We ran r²SCAN on tetragonal MgHf3N4 (No. 139) and found that its shear modulus is 189 GPa and its Young's modulus is 455 GPa.
We ran r²SCAN on rhombohedral Mg3Ga2S6 (No. 146) and found that its shear modulus is 21 GPa and its Young's modulus is 53 GPa.
When L10 NiCu is calculated with r²SCAN, the shear modulus is 71 GPa and the Young's modulus is 189 GPa. Experiment gives Cu0.5Ni0.5 (alloy, Fm-3m) a Young's modulus of 200 GPa (film, homogeneous annealed foil, (111) texture, in-plane, microtensile test).
When Li5Sn2 (R-3m) is calculated with r²SCAN, the shear modulus is 26 GPa and the Young's modulus is 61 GPa.